## Ca2BN2H [No. 62]
r2SCAN results
average QTAIM charge of Ca: 1.54 e
average QTAIM charge of B: 2.09 e
average QTAIM charge of N: -2.20 e
average QTAIM charge of H: -0.76 e

## Sn3Se3S [No. 63]
r2SCAN+rVV10 results
average QTAIM charge of Sn: 1.10 e
average QTAIM charge of Se: -0.79 e
average QTAIM charge of S: -0.91 e

## Ruddlesden–Popper Cs3Pb2Br7
r2SCAN+rVV10 results
average QTAIM charge of Cs: 0.88 e
average QTAIM charge of Pb: 1.17 e
average QTAIM charge of Br: -0.71 e

## Sc4MgSb5 [No. 71]
r2SCAN+rVV10 results
average QTAIM charge of Sc: 1.58 e
average QTAIM charge of Mg: 1.61 e
average QTAIM charge of Sb: -1.59 e

## Na2Mn(CO3)(PO4) [No. 11]
r2SCAN+U results
average QTAIM charge of Na: 0.90 e
average QTAIM charge of Mn: 1.88 e
average QTAIM charge of C: 2.39 e
average QTAIM charge of P: 3.87 e
average QTAIM charge of O: -1.42 e

## YBi(PO4)2 [No. 119]
r2SCAN results
average QTAIM charge of Y: 2.36 e
average QTAIM charge of Bi: 2.19 e
average QTAIM charge of P: 3.87 e
average QTAIM charge of O: -1.54 e

## K2NHS2O6 [No. 15]
r2SCAN results
average QTAIM charge of K: 0.90 e
average QTAIM charge of N: -1.58 e
average QTAIM charge of H: 0.50 e
average QTAIM charge of S: 3.93 e
average QTAIM charge of O: -1.43 e

## Cu2SbTe [P-6m2]
r2SCAN results
average QTAIM charge of Cu: 0.10 e
average QTAIM charge of Sb: 0.08 e
average QTAIM charge of Te: -0.28 e

## Ce2RuAl [P63cm]
r2SCAN results
average QTAIM charge of Ce: 0.88 e
average QTAIM charge of Ru: -2.00 e
average QTAIM charge of Al: 0.25 e

## CdGa2Cl8 [No. 12]
r2SCAN+rVV10 results
average QTAIM charge of Cd: 1.23 e
average QTAIM charge of Ga: 1.64 e
average QTAIM charge of Cl: -0.57 e

## Fr2NaRhF6 [No. 225]
r2SCAN results
average QTAIM charge of Fr: 0.94 e
average QTAIM charge of Na: 0.92 e
average QTAIM charge of Rh: 1.64 e
average QTAIM charge of F: -0.74 e

## NbFe3 [P63/mmc]
r2SCAN results
average QTAIM charge of Nb: 1.00 e
average QTAIM charge of Fe: -0.33 e